PBEsol gives LaFeO3 (space group P3m1) (on the lattice of LaScO3) a mh* (harmonic average over directions) of 1.970 mₑ and a maximum site-projected spin moment of 3.516 μB. Experiment gives unstrained LaFeO3 (Pnma) an ordered moment of 4.6 μB (for Fe).